1. amorphous InGaZnO4 of low density (5.24 g/cm³), O atom (bonded to 2 Ga and 1 Zn at 1.81 to 2.05 Å), defect-free, quenched sample 3: LAK on r2SCAN geometries (remark: such values missed their lab check; a learned potential made the glass) oxygen-17 quadrupolar coupling C_Q 5.10 MHz
2. non-crystalline In–Ga–Zn oxide with [In]:[Ga]:[Zn] = 2:1:1, O atom (bonded to 3 In at 2.07 to 2.17 Å), defect-free, quenched sample 2: HSE06 on r2SCAN geometries (remark: such values missed their lab check; a learned potential made the glass) oxygen-17 quadrupolar coupling C_Q 4.35 MHz
3. amorphous indium-zinc oxide (1:3 In:Zn), O atom (bonded to 1 In and 3 Zn; 2.70 Å from the defect) at an O vacancy holding two H (charge +2; as one H on metal and a hydroxyl; the missing O was bonded to 3 In and 1 Zn; nearest metals Zn at 2.1 Å, In at 2.1 Å, In at 2.2 Å, In at 2.7 Å and Zn at 2.8 Å): LAK on r2SCAN geometries (remark: such values missed their lab check; a learned potential made the glass) oxygen-17 quadrupolar coupling C_Q 2.51 MHz
4. amorphous In-Ga-Zn oxide (In:Ga:Zn = 1:1:4), O atom (bonded to 4 Zn at 1.92 to 2.03 Å), defect-free, quenched sample 1: r2SCAN (remark: such values missed their lab check; a learned potential made the glass) oxygen-17 quadrupolar coupling C_Q -2.15 MHz, electric field gradient asymmetry parameter 0.34
5. non-crystalline In–Ga–Zn oxide with [In]:[Ga]:[Zn] = 4:2:3, O atom (of a hydroxyl; neighbours Zn at 2.02 Å (which has 5 O), Zn at 2.03 Å (4 O), In at 2.45 Å (6 O); H at 0.973 Å; 0.97 Å from the defect) at interstitial H (charge +1; as a hydroxyl; nearest metals Zn at 2.4 Å, In at 2.5 Å, Zn at 2.5 Å, In at 2.6 Å and In at 2.6 Å): r2SCAN (remark: such values missed their lab check; a learned potential made the glass) oxygen-17 quadrupolar coupling C_Q -6.28 MHz, electric field gradient asymmetry parameter 0.44
6. non-crystalline In–Ga–Zn oxide with [In]:[Ga]:[Zn] = 2:3:1, O atom (bonded to 3 In; 3.90 Å from the defect) at interstitial H (charge -1; as H on metal; nearest metals In at 1.8 Å, Ga at 1.8 Å, Zn at 2.8 Å, Ga at 3.0 Å and In at 3.1 Å): HSE06 on r2SCAN geometries (remark: such values missed their lab check; a learned potential made the glass; usually not the lowest form at this charge) oxygen-17 quadrupolar coupling C_Q 5.71 MHz
7. amorphous In-Ga oxide (In:Ga = 3:1), O atom (bonded to 2 In and 1 Ga; 2.76 Å from the defect) at an O vacancy holding two H (charge +2; as one H on metal and a hydroxyl; the missing O was bonded to 1 In and 2 Ga; nearest metals Ga at 1.7 Å, Ga at 2.2 Å, In at 2.4 Å, In at 3.2 Å and Ga at 3.4 Å): HSE06 on r2SCAN geometries (remark: such values missed their lab check; a learned potential made the glass; includes a lasting rearrangement of the glass) oxygen-17 quadrupolar coupling C_Q 4.96 MHz
8. non-crystalline In–Ga–Zn oxide with [In]:[Ga]:[Zn] = 3:1:2, O atom (bonded to 4 In at 2.08 to 2.63 Å), defect-free, quenched sample 6: HSE06 on r2SCAN geometries (remark: such values missed their lab check; a learned potential made the glass) oxygen-17 quadrupolar coupling C_Q -2.76 MHz